DFT results

compound & symmetry & system & functional & average nearest-neighbor distance [angstrom] & distance between the top and bottom atomic planes of the slab [angstrom] & minimum atomic pair distance r$_{min}$ [angstrom] \\
\hline
V$_5$WRu$_4$ & P4/mmm, No. 123 & (101) slab, 11.7 Å thick film & r2SCAN & 2.501 & 10.80 & 2.400 \\
ordered Ga$_{0.8}$Al$_{0.2}$As & Cm, No. 8 & (010) slab, 8.1 Å thick film & r2SCAN & 2.433 & 6.521 & 2.419 \\
Y2C & Fd-3m & (001) surface, 12.8 Å film & r2SCAN & 2.438 & 10.42 & 2.386 \\
Pt8Ge & I4/mmm & (100) surface, 16.5 Å film & r2SCAN & 2.654 & 15.71 & 2.457 \\